Simulation summary

Q: What does PBE+D3(BJ) give for a substitutional Sc impurity at the vanadium site in trigonal MoVS₃Se in P3m1 (substitution level 1/4)?
A: The ΔE_sub is -0.3 eV.